DFT-r2SCAN run on indium bismuthide (P-6m2, #187) finished: a-axis lattice constant = 3.475 Å, lattice constant c = 5.621 Å, ρ_calc = 9.149 g/cm³, ⟨d_NN⟩ = 3.453 Å, min. internuclear distance = 3.453 Å
DFT-r2SCAN run on HfPd6Ag (P4/mmm, #123), Pt at the Pd position (next to 4 Ag and 8 Pd), 1 in every 24 substituted finished: a-axis lattice constant = 3.976 Å, lattice constant c = 7.931 Å, avg. dopant–NN distance (12 neighbors) = 2.825 Å, relative change in mean atomic volume = -0.041 %
DFT-r2SCAN run on TiPtAl (P63/mmc, #194), Cd at the Al position, 1 in every 12 substituted (remark: doubtful: the k-mesh, or the interpolation on it, may be too coarse) finished: a-axis lattice constant = 4.443 Å, lattice constant c = 5.384 Å
DFT-r2SCAN run on In7GaAs4Sb4 (Pm, #6), Te at the As position (site 4 of 4), 1 in every 8 substituted finished: a-axis lattice constant = 7.730 Å, b lattice parameter = 4.510 Å, lattice constant c = 14.78 Å, avg. dopant–NN distance (4 neighbors) = 2.913 Å, relative change in mean atomic volume = 2.203 %
DFT-r2SCAN run on YScN2 (Pmm2, #25) finished: a-axis lattice constant = 4.719 Å, b lattice parameter = 4.723 Å, lattice constant c = 9.422 Å
rVV10 run on SbSeCl (P21/m, #11) finished: a-axis lattice constant = 6.046 Å, b lattice parameter = 4.073 Å, lattice constant c = 7.050 Å
DFT-r2SCAN run on ordered Hg0.75Zn0.25Te (R3m, #160), In at the Zn position, 1 in every 4 substituted finished: a-axis lattice constant = 4.606 Å, lattice constant c = 45.10 Å, avg. dopant–NN distance (4 neighbors) = 2.894 Å, relative change in mean atomic volume = 2.340 %
DFT-r2SCAN run on CaNi4Au8 (C2/m, #12), Cu at the Au position (14-fold site), 1 in every 16 substituted finished: a-axis lattice constant = 10.35 Å, b lattice parameter = 8.989 Å, lattice constant c = 5.177 Å, avg. dopant–NN distance (14 neighbors) = 2.928 Å, relative change in mean atomic volume = -1.184 %
DFT-r2SCAN run on Sr2AlO3H (I4mm) finished: a-axis lattice constant = 3.754 Å, lattice constant c = 12.84 Å
DFT-r2SCAN run on Hf2MnAu9 (P4/mmm, #123) finished: a-axis lattice constant = 4.192 Å, lattice constant c = 12.33 Å, ρ_calc = 16.74 g/cm³, ⟨d_NN⟩ = 2.919 Å, average bond length from Hf to its 12 closest atoms = 2.951 Å
DFT-PBEsol run on Cs2NaYbCl6 (Fm-3m, #225), Sr at the Na position, 1 in every 4 substituted (remark: doubtful) finished: a-axis lattice constant = 10.71 Å, relative change in mean atomic volume = 3.233 %
DFT-PBEsol run on Ru2CoCuAl4, (110) surface slab, slab thickness of about 8 Å finished: a-axis lattice constant = 4.212 Å, b lattice parameter = 11.43 Å, ⟨d_NN⟩ = 2.476 Å, vertical distance between the top and bottom atoms = 6.473 Å
DFT-HSE06 run on calcium peroxide (C2/c, #15) finished: a-axis lattice constant = 7.106 Å, b lattice parameter = 3.566 Å, lattice constant c = 6.687 Å, ρ_calc = 3.220 g/cm³, ⟨d_NN⟩ = 1.775 Å, cell angle beta (conventional cell) = 118.7 °; vs expt.: CaO2 (I4/mmm): density = 3.23 g/cm³
DFT-r2SCAN run on Au3Cu5Sn8 (P-3m1, #164) finished: a-axis lattice constant = 4.226 Å, lattice constant c = 20.82 Å
DFT-r2SCAN run on Ta4Nb2C5 (C2/m, #12), Cl at the C position (site 3 of 3), 6.67% Cl-doped finished: a-axis lattice constant = 5.512 Å, b lattice parameter = 9.550 Å, lattice constant c = 5.491 Å, avg. dopant–NN distance (6 neighbors) = 2.478 Å, relative change in mean atomic volume = 2.843 %
DFT-r2SCAN run on Mg4Pt5Al (P4/mmm, #123) finished: a-axis lattice constant = 2.955 Å, lattice constant c = 17.47 Å
DFT-PBEsol run on ZrMn2Pd9 (P4/mmm, #123) finished: a-axis lattice constant = 3.903 Å, lattice constant c = 11.63 Å
DFT-HSE06 run on Ba2LaTaO6 (R-3, #148), Se at the O position, 1 in every 18 substituted finished: a-axis lattice constant = 6.121 Å, lattice constant c = 15.26 Å, average distance from the impurity site to its closest neighbour = 2.702 Å, relative change in mean atomic volume = 4.676 %
DFT-r2SCAN run on PtIn2 (Fm-3m, #225), Cr at the Pt position, 1 in every 8 substituted finished: a-axis lattice constant = 6.429 Å, avg. dopant–NN distance (8 neighbors) = 2.823 Å, relative change in mean atomic volume = 1.197 %
DFT-PBEsol run on Hg2ZnSTe2 (P3m1) finished: a-axis lattice constant = 4.355 Å, lattice constant c = 10.65 Å
DFT-PBEsol run on Ba2WO5 (Pnma, #62), Er at the Ba position (site 1 of 2), 1 in every 8 substituted finished: a-axis lattice constant = 7.378 Å, b lattice parameter = 5.667 Å, lattice constant c = 11.21 Å, avg. dopant–NN distance (10 neighbors) = 2.757 Å, relative change in mean atomic volume = -2.210 %
DFT-PBEsol run on Co2Pt2Ni3 (C2/m, #12) finished: a-axis lattice constant = 8.106 Å, b lattice parameter = 3.593 Å, lattice constant c = 5.772 Å, ρ_calc = 13.67 g/cm³, ⟨d_NN⟩ = 2.523 Å, cell angle beta (conventional cell) = 98.65 °
DFT-r2SCAN run on HfTa5C6 (P-3m1) finished: a-axis lattice constant = 3.174 Å, lattice constant c = 15.55 Å
DFT-r2SCAN run on La2Cu2Ga (P4/mbm, #127), Zn at the Ga position, 1 in every 6 substituted finished: a-axis lattice constant = 7.606 Å, lattice constant c = 3.967 Å, avg. dopant–NN distance (12 neighbors) = 3.303 Å, relative change in mean atomic volume = 0.111 %
DFT-r2SCAN run on Fe11Co2Pt2Ni (Pmm2, #25) finished: a-axis lattice constant = 4.103 Å, b lattice parameter = 5.815 Å, lattice constant c = 8.253 Å
DFT-r2SCAN run on Mn2FeNi (P4/mmm, #123) finished: a-axis lattice constant = 2.873 Å, lattice constant c = 5.833 Å
DFT-r2SCAN run on Ta5W3 (P4/mmm, #123), Pb at the Ta position (site 3 of 3), 1 in every 20 substituted finished: a-axis lattice constant = 3.251 Å, lattice constant c = 13.07 Å, avg. dopant–NN distance (14 neighbors) = 3.048 Å, relative change in mean atomic volume = 0.924 %
DFT-r2SCAN run on Sc3Zn2In (P4/mmm, #123) finished: a-axis lattice constant = 3.334 Å, lattice constant c = 10.65 Å, ρ_calc = 5.339 g/cm³, ⟨d_NN⟩ = 2.912 Å, min. internuclear distance = 2.851 Å
DFT-HSE06 run on Na2YInI6 (R3, #146) finished: a-axis lattice constant = 8.097 Å, lattice constant c = 22.29 Å
DFT-r2SCAN run on bixbyite In2O3 (Ia-3), Sb substituting for In (site 1 of 2), 1 in 16 finished: a-axis lattice constant = 10.20 Å, avg. dopant–NN distance (6 neighbors) = 2.238 Å, relative change in mean atomic volume = 1.216 %
DFT-r2SCAN run on HfRhZn2 (Cmm2, #35) (remark: doubtful: two programs disagree under PBEsol) finished: a-axis lattice constant = 4.463 Å, b lattice parameter = 4.461 Å, lattice constant c = 6.331 Å
DFT-r2SCAN run on TiNbPdZn (P4mm, #99) finished: a-axis lattice constant = 2.824 Å, lattice constant c = 7.914 Å